{"formula": "WTa", "sg": "Imma, no. 74", "xc": "r²SCAN", "average interband ε2 from 800 to 2500 nm": 33.4, "mean absorption cross section per unit volume of a small sphere in water at wavelengths from 700 to 1350 nm [μm² per μm³]": 4.4, "mean absorption cross section per unit volume of a small sphere in water at wavelengths from 400 to 700 nm [μm² per μm³]": 12.4}
{"formula": "BiSc2O", "sg": "P4/nmm, no. 129", "xc": "r²SCAN", "average interband ε2 from 800 to 2500 nm": 6.1, "mean absorption cross section per unit volume of a small sphere in water at wavelengths from 700 to 1350 nm [μm² per μm³]": 3.9, "mean absorption cross section per unit volume of a small sphere in water at wavelengths from 400 to 700 nm [μm² per μm³]": 11.8}
{"formula": "LaMg4Zn2", "sg": "Pnnm", "xc": "r²SCAN", "average interband ε2 from 800 to 2500 nm": 53.6, "mean absorption cross section per unit volume of a small sphere in water at wavelengths from 700 to 1350 nm [μm² per μm³]": 3.4, "mean absorption cross section per unit volume of a small sphere in water at wavelengths from 400 to 700 nm [μm² per μm³]": 16.7}
{"formula": "GaIrSr2", "sg": "R3m, no. 160", "xc": "r²SCAN", "average interband ε2 from 800 to 2500 nm": 25.8, "mean absorption cross section per unit volume of a small sphere in water at wavelengths from 700 to 1350 nm [μm² per μm³]": 13.4, "mean absorption cross section per unit volume of a small sphere in water at wavelengths from 400 to 700 nm [μm² per μm³]": 24.9}
{"formula": "Cu5Ge", "sg": "R32", "xc": "r²SCAN", "average interband ε2 from 800 to 2500 nm": 60.4, "mean absorption cross section per unit volume of a small sphere in water at wavelengths from 700 to 1350 nm [μm² per μm³]": 2.5, "mean absorption cross section per unit volume of a small sphere in water at wavelengths from 400 to 700 nm [μm² per μm³]": 19.8}
{"formula": "InRhSc4", "sg": "F-43m, no. 216", "xc": "r²SCAN", "average interband ε2 from 800 to 2500 nm": 40.8, "mean absorption cross section per unit volume of a small sphere in water at wavelengths from 700 to 1350 nm [μm² per μm³]": 5.3, "mean absorption cross section per unit volume of a small sphere in water at wavelengths from 400 to 700 nm [μm² per μm³]": 17.6}
{"formula": "CaCuAl4", "sg": "Cmcm", "xc": "r2SCAN+rVV10", "average interband ε2 from 800 to 2500 nm": 42.4, "mean absorption cross section per unit volume of a small sphere in water at wavelengths from 700 to 1350 nm [μm² per μm³]": 4.2, "mean absorption cross section per unit volume of a small sphere in water at wavelengths from 400 to 700 nm [μm² per μm³]": 9.9}
{"formula": "Ni5Mn3", "sg": "Cmmm, no. 65", "xc": "r²SCAN", "average interband ε2 from 800 to 2500 nm": 38.7, "mean absorption cross section per unit volume of a small sphere in water at wavelengths from 700 to 1350 nm [μm² per μm³]": 3.25, "mean absorption cross section per unit volume of a small sphere in water at wavelengths from 400 to 700 nm [μm² per μm³]": 9.3}
{"formula": "PtSc4Ge3", "sg": "Pmm2, no. 25", "xc": "r²SCAN", "average interband ε2 from 800 to 2500 nm": 33.2, "mean absorption cross section per unit volume of a small sphere in water at wavelengths from 700 to 1350 nm [μm² per μm³]": 5.8, "mean absorption cross section per unit volume of a small sphere in water at wavelengths from 400 to 700 nm [μm² per μm³]": 16.6}
{"formula": "Nb2Ta2Ti", "sg": "C2/m, no. 12", "xc": "r²SCAN", "average interband ε2 from 800 to 2500 nm": 46.6, "mean absorption cross section per unit volume of a small sphere in water at wavelengths from 700 to 1350 nm [μm² per μm³]": 3.6, "mean absorption cross section per unit volume of a small sphere in water at wavelengths from 400 to 700 nm [μm² per μm³]": 16.2}
{"formula": "Zr2Fe3Si", "sg": "P63/mmc", "xc": "r²SCAN", "average interband ε2 from 800 to 2500 nm": 41.9, "mean absorption cross section per unit volume of a small sphere in water at wavelengths from 700 to 1350 nm [μm² per μm³]": 3.5, "mean absorption cross section per unit volume of a small sphere in water at wavelengths from 400 to 700 nm [μm² per μm³]": 12.6}
{"formula": "Cu3Ni2Ca", "sg": "Cmmm, no. 65", "xc": "r²SCAN", "average interband ε2 from 800 to 2500 nm": 36.4, "mean absorption cross section per unit volume of a small sphere in water at wavelengths from 700 to 1350 nm [μm² per μm³]": 4.3, "mean absorption cross section per unit volume of a small sphere in water at wavelengths from 400 to 700 nm [μm² per μm³]": 17.3}
{"formula": "Nb2Te", "sg": "P4/nmm, no. 129", "xc": "r²SCAN", "average interband ε2 from 800 to 2500 nm": 34.9, "mean absorption cross section per unit volume of a small sphere in water at wavelengths from 700 to 1350 nm [μm² per μm³]": 4.2, "mean absorption cross section per unit volume of a small sphere in water at wavelengths from 400 to 700 nm [μm² per μm³]": 12.5}
{"formula": "AlMn3V2", "sg": "P-3m1, no. 164", "xc": "r²SCAN", "average interband ε2 from 800 to 2500 nm": 23.5, "mean absorption cross section per unit volume of a small sphere in water at wavelengths from 700 to 1350 nm [μm² per μm³]": 5.7, "mean absorption cross section per unit volume of a small sphere in water at wavelengths from 400 to 700 nm [μm² per μm³]": 10.6}
{"formula": "Ti5Ru", "sg": "C2/m", "xc": "r²SCAN", "average interband ε2 from 800 to 2500 nm": 35.7, "mean absorption cross section per unit volume of a small sphere in water at wavelengths from 700 to 1350 nm [μm² per μm³]": 4.5, "mean absorption cross section per unit volume of a small sphere in water at wavelengths from 400 to 700 nm [μm² per μm³]": 10.6}
{"formula": "Pd4Se", "sg": "P-42_1c, no. 114", "xc": "r²SCAN", "average interband ε2 from 800 to 2500 nm": 42.7, "mean absorption cross section per unit volume of a small sphere in water at wavelengths from 700 to 1350 nm [μm² per μm³]": 5.5, "mean absorption cross section per unit volume of a small sphere in water at wavelengths from 400 to 700 nm [μm² per μm³]": 17.1}